First-principles data

the Ag + La system (two neutral atoms in free space) (lowest state found, E(AB) − E(A) − E(B)) was studied in scalar-relativistic CCSD(T) (remark: not checked against measurements), where its V(r = 0.6 Å) equals 1970.0 eV, its V(r = 0.7 Å) equals 1148.4 eV, its V(r = 0.8 Å) equals 714.4 eV, its V(r = 0.9 Å) equals 445.5 eV, its V(r = 1 Å) equals 276.4 eV and its V(r = 1.1 Å) equals 172.9 eV.
an isolated pair of neutral Rb and Hf atoms (lowest electronic state found, relative to the separate atoms) was studied in scalar-relativistic Hartree-Fock (remark: not checked against measurements; lacks spin-orbit coupling, which matters here), where its V(r = 1.1 Å) equals 152.3 eV, its V(r = 1.2 Å) equals 103.1 eV, its V(r = 1.3 Å) equals 70.80 eV, its V(r = 1.4 Å) equals 49.60 eV, its V(r = 1.5 Å) equals 35.32 eV and its V(r = 1.6 Å) equals 25.28 eV.
an isolated pair of neutral Mo and Hf atoms (lowest electronic state found, relative to the separate atoms) was studied in scalar-relativistic Hartree-Fock (remark: not checked against measurements; lacks spin-orbit coupling, which matters here), where its V(r = 1.1 Å) equals 132.7 eV, its V(r = 1.2 Å) equals 82.66 eV, its V(r = 1.3 Å) equals 51.90 eV, its V(r = 1.4 Å) equals 32.84 eV, its V(r = 1.5 Å) equals 20.90 eV and its V(r = 1.6 Å) equals 13.33 eV.
the Al + Pd system (two neutral atoms in free space) (lowest state found, E(AB) − E(A) − E(B)) was studied in scalar-relativistic CCSD(T) (remark: not checked against measurements), where its V(r = 0.2 Å) equals 10788.8 eV, its V(r = 0.25 Å) equals 6615.3 eV, its V(r = 0.3 Å) equals 4348.8 eV, its V(r = 0.35 Å) equals 3030.0 eV, its V(r = 0.4 Å) equals 2163.7 eV and its V(r = 0.45 Å) equals 1551.5 eV.